DFT results

Calculations on diffusion of the pair of substitutional P and a vacancy on Al sites along the Σ5 (310)[001] symmetric tilt grain boundary in θ-CuAl2 with GGA-PBEsol (remark: not checked against measurements) yield a segregation energy from the same defect in bulk CuAl2 (negative if bound) of -1.36 eV.
Calculations on diffusion of the interstitial H along the coincidence interface of Al-terminated θ-CuAl2(001) with TiN(001) (matched at 1:4 surface cells, rotated by 0°, TiN strained by 0.3% and 0.3%) with RPBE (remark: the same calculation in r2SCAN missed its lab check; an idealized interface) yield a segregation energy from the same defect in bulk CuAl2 (negative if bound) of -0.35 eV.
With RPBE, we obtain for diffusion of the Al vacancy along the coincidence interface of Al-terminated θ-CuAl2(001) with N-terminated WC-type TaN(0001) (matched at 3:15 surface cells, rotated by 15°, TaN strained by 0.1% and -3.7%) (remark: the same calculation in r2SCAN missed its lab check; an idealized interface) a segregation energy from the same defect in bulk CuAl2 (negative if bound) of -1.11 eV.